Within PBEsol + Boltzmann transport with a constant mean free path, cubic ZrCu2Zn in Fm-3m, No. 225 (crystal structure from r2SCAN) (remark: not checked against measurements) is found to have a three-axis-averaged transverse orbital Δρ/ρ(0) at Bℓ = 100 T nm (ℓ the mean free path) of 1.0 %, a three-axis-averaged transverse orbital Δρ/ρ(0) at Bℓ = 1000 T nm (ℓ the mean free path) of 47 %, a relative resistivity change from orbital motion in a longitudinal magnetic field, averaged over three axes at Bℓ = 100 T nm of 0.27 % and a relative resistivity change from orbital motion in a longitudinal magnetic field, averaged over three axes at Bℓ = 1000 T nm of 6.2 %.

cubic La3GaBr3 in Pm-3m, No. 221 (crystal structure from r2SCAN) was studied in LAK + Boltzmann transport with a constant mean free path (remark: not checked against measurements; without dispersion, so weakly bound layers or chains may lie too far apart), where its three-axis-averaged transverse orbital Δρ/ρ(0) at Bℓ = 100 T nm (ℓ the mean free path) equals 1.3 %, its three-axis-averaged transverse orbital Δρ/ρ(0) at Bℓ = 1000 T nm (ℓ the mean free path) equals 45 %, its relative resistivity change from orbital motion in a longitudinal magnetic field, averaged over three axes at Bℓ = 100 T nm equals 0.33 % and its relative resistivity change from orbital motion in a longitudinal magnetic field, averaged over three axes at Bℓ = 1000 T nm equals 3.8 %.

CaPdIn in Pnma (r2SCAN structure, axes b < a < c) was studied in r2SCAN + Boltzmann transport with a constant mean free path (remark: not checked against measurements), where its three-axis-averaged transverse orbital Δρ/ρ(0) at Bℓ = 100 T nm (ℓ the mean free path) equals 3.3 %, its three-axis-averaged transverse orbital Δρ/ρ(0) at Bℓ = 1000 T nm (ℓ the mean free path) equals 66 %, its relative resistivity change from orbital motion in a longitudinal magnetic field, averaged over three axes at Bℓ = 100 T nm equals 1.7 % and its relative resistivity change from orbital motion in a longitudinal magnetic field, averaged over three axes at Bℓ = 1000 T nm equals 26 %.

orthorhombic Cu3Al in Pmmn, No. 59 (structure optimized with r2SCAN, axes chosen so that b > c > a) was studied in HSE06 + Boltzmann transport with a constant mean free path (remark: not checked against measurements), where its three-axis-averaged transverse orbital Δρ/ρ(0) at Bℓ = 100 T nm (ℓ the mean free path) equals 1.9 %, its three-axis-averaged transverse orbital Δρ/ρ(0) at Bℓ = 1000 T nm (ℓ the mean free path) equals 37 %, its relative resistivity change from orbital motion in a longitudinal magnetic field, averaged over three axes at Bℓ = 100 T nm equals 0.91 % and its relative resistivity change from orbital motion in a longitudinal magnetic field, averaged over three axes at Bℓ = 1000 T nm equals 16 %.

tetragonal SrAu2Sn2 in P4/nmm, No. 129 (crystal structure from r2SCAN) was studied in r2SCAN + Boltzmann transport with a constant mean free path (remark: not checked against measurements), where its three-axis-averaged transverse orbital Δρ/ρ(0) at Bℓ = 100 T nm (ℓ the mean free path) equals 3.1 %, its three-axis-averaged transverse orbital Δρ/ρ(0) at Bℓ = 1000 T nm (ℓ the mean free path) equals 65 %, its relative resistivity change from orbital motion in a longitudinal magnetic field, averaged over three axes at Bℓ = 100 T nm equals 1.3 % and its relative resistivity change from orbital motion in a longitudinal magnetic field, averaged over three axes at Bℓ = 1000 T nm equals 19 %.

Within r2SCAN + SOC + Boltzmann transport with a constant mean free path, hexagonal SrHg2 in P6/mmm, No. 191 (crystal structure from r2SCAN) (remark: not checked against measurements; the lattice has imaginary phonons at 295 K in one or more functionals) is found to have a three-axis-averaged transverse orbital Δρ/ρ(0) at Bℓ = 100 T nm (ℓ the mean free path) of 1.4 %, a three-axis-averaged transverse orbital Δρ/ρ(0) at Bℓ = 1000 T nm (ℓ the mean free path) of 33 %, a relative resistivity change from orbital motion in a longitudinal magnetic field, averaged over three axes at Bℓ = 100 T nm of 0.36 % and a relative resistivity change from orbital motion in a longitudinal magnetic field, averaged over three axes at Bℓ = 1000 T nm of 9.4 %.

CoIn3 in P42/mnm (r2SCAN structure) was studied in LAK + Boltzmann transport with a constant mean free path (remark: not checked against measurements), where its three-axis-averaged transverse orbital Δρ/ρ(0) at Bℓ = 100 T nm (ℓ the mean free path) equals 2.6 %, its three-axis-averaged transverse orbital Δρ/ρ(0) at Bℓ = 1000 T nm (ℓ the mean free path) equals 80 %, its relative resistivity change from orbital motion in a longitudinal magnetic field, averaged over three axes at Bℓ = 100 T nm equals 1.9 % and its relative resistivity change from orbital motion in a longitudinal magnetic field, averaged over three axes at Bℓ = 1000 T nm equals 43 %.

tetragonal LaRhAs in I41md, No. 109 (crystal structure from r2SCAN) was studied in PBEsol + Boltzmann transport with a constant mean free path (remark: not checked against measurements), where its three-axis-averaged transverse orbital Δρ/ρ(0) at Bℓ = 100 T nm (ℓ the mean free path) equals 1.5 %, its three-axis-averaged transverse orbital Δρ/ρ(0) at Bℓ = 1000 T nm (ℓ the mean free path) equals 44 %, its relative resistivity change from orbital motion in a longitudinal magnetic field, averaged over three axes at Bℓ = 100 T nm equals 0.42 % and its relative resistivity change from orbital motion in a longitudinal magnetic field, averaged over three axes at Bℓ = 1000 T nm equals 11 %.

Lu5Ni2In4 in Pbam (r2SCAN structure, axes c < a < b) was studied in LAK + Boltzmann transport with a constant mean free path (remark: not checked against measurements), where its three-axis-averaged transverse orbital Δρ/ρ(0) at Bℓ = 100 T nm (ℓ the mean free path) equals 3.0 %, its three-axis-averaged transverse orbital Δρ/ρ(0) at Bℓ = 1000 T nm (ℓ the mean free path) equals 58 %, its relative resistivity change from orbital motion in a longitudinal magnetic field, averaged over three axes at Bℓ = 100 T nm equals 1.2 % and its relative resistivity change from orbital motion in a longitudinal magnetic field, averaged over three axes at Bℓ = 1000 T nm equals 15 %.

cubic Li2CdGe in Fm-3m, No. 225 (crystal structure from r2SCAN) was studied in r2SCAN + SOC + Boltzmann transport with a constant mean free path (remark: not checked against measurements; the lattice has imaginary phonons at 295 K in one or more functionals), where its three-axis-averaged transverse orbital Δρ/ρ(0) at Bℓ = 100 T nm (ℓ the mean free path) equals 1.2 %, its three-axis-averaged transverse orbital Δρ/ρ(0) at Bℓ = 1000 T nm (ℓ the mean free path) equals 34 %, its relative resistivity change from orbital motion in a longitudinal magnetic field, averaged over three axes at Bℓ = 100 T nm equals 0.76 % and its relative resistivity change from orbital motion in a longitudinal magnetic field, averaged over three axes at Bℓ = 1000 T nm equals 13 %.

tetragonal Lu2MgGe2 in P4/mbm, No. 127 (crystal structure from r2SCAN) was studied in HSE06 + Boltzmann transport with a constant mean free path (remark: not checked against measurements), where its three-axis-averaged transverse orbital Δρ/ρ(0) at Bℓ = 100 T nm (ℓ the mean free path) equals 2.1 %, its three-axis-averaged transverse orbital Δρ/ρ(0) at Bℓ = 1000 T nm (ℓ the mean free path) equals 62 %, its relative resistivity change from orbital motion in a longitudinal magnetic field, averaged over three axes at Bℓ = 100 T nm equals 0.98 % and its relative resistivity change from orbital motion in a longitudinal magnetic field, averaged over three axes at Bℓ = 1000 T nm equals 18 %.

Within r2SCAN + SOC + Boltzmann transport with a constant mean free path, HfGa in Pbcm (r2SCAN structure, axes c < b < a) (remark: not checked against measurements) is found to have a three-axis-averaged transverse orbital Δρ/ρ(0) at Bℓ = 100 T nm (ℓ the mean free path) of 2.8 %, a three-axis-averaged transverse orbital Δρ/ρ(0) at Bℓ = 1000 T nm (ℓ the mean free path) of 66 %, a relative resistivity change from orbital motion in a longitudinal magnetic field, averaged over three axes at Bℓ = 100 T nm of 0.97 % and a relative resistivity change from orbital motion in a longitudinal magnetic field, averaged over three axes at Bℓ = 1000 T nm of 14 %.